DFT results

According to MACE-MPA-0 (machine-learned potential), VCo5 (space group Cmmm) has a cell volume per atom of 11.0 Å³ per atom.

According to r²SCAN, TaPdCu4 (space group F-43m) has a cell parameter a of 6.745 Å.

According to HSE06, Al_i^0 in tetragonal Ti2AlSn (space group P4/mmm) (32-atom cell) has a density of states within about 0.4 eV of the Fermi energy of 0.482 states/eV per atom.

At the HSE12s level, Al3In2P2Sb3 (space group Imm2) shows a calculated band-gap energy of 1.44 eV.

According to vdW-DF-C09, Si substituting for Ga (site 1 of 2) in InGaAlP3 (space group Pm) (1 in 4) (remark: doubtful: it includes the strain energy of another functional's geometry) has a substitution energy E_sub of 1.24 eV.

According to LDA, enargite-type copper thiophosphate has a heat of formation of -0.42 eV/atom.

According to LDA, a nanosheet of tetragonal MnRuSe2 (space group P-4m2) (4 layers) has a total magnetic moment per atom of 0.51 μB/atom.

At the HISS level, the (010) surface plane of orthorhombic SrCa2In2Ge (space group Cmcm) (11.7 Å film) shows a calculated band-gap energy of 0.00 eV.

According to GGA-PBEsol, hexagonal NaLiCO3 (lithium sodium carbonate) (space group P63/mmc) (remark: doubtful: the cell and its end members may not have kept one structure) has a formation energy referenced to the P63/mmc phases of Na2CO3 and Li2CO3 of 72.22 meV per atom.

According to BEEF-vdW, monoclinic HfAu5 (space group C2/m) has a density of states within about 0.4 eV of the Fermi energy of 0.432 states/eV per atom.

At the HSE06 level, Rb3TaSe2Po2 (space group Fmm2) shows an effective mass of electrons of 0.91 m_0.

At the SCAN level, cubic Co2AlGa3 (space group Pn-3m) (remark: doubtful: it includes the strain energy of another functional's geometry) shows a formation energy referenced to the Fm-3m phases of CoAl2 and CoGa2 of -12.65 meV per atom.

At the r2SCAN+SOC level, Ag_In (site 1 of 2) in tetragonal Au4In3Sb (space group I4/mmm) (1 in 12) (remark: doubtful) shows a density of states within about 0.4 eV of the Fermi energy of 0.321 states/eV per atom.

According to HSE06, trigonal MgZn3Se2Te2 (space group P3m1) has a calculated width of the largest electronic gap close to EF of 1.713 eV and a calculated highest occupied to lowest unoccupied eigenvalue gap of 1.713 eV.

According to r²SCAN, monoclinic Sr6AgIn (space group C2/m) has a density of states within about 0.4 eV of the Fermi energy of 0.922 states/eV per atom.

According to LDA, In_Al in tetragonal NpPd5Al2 (space group I4/mmm) (25% In) (remark: not the ground state) has a density of states within about 0.4 eV of the Fermi energy of 1.239 states/eV per atom, a degree of spin polarisation around EF of 79.18 %, a net spin magnetisation per cell of 6.915 μB and a highest spin magnetic moment among all atomic sites of 3.238 μB.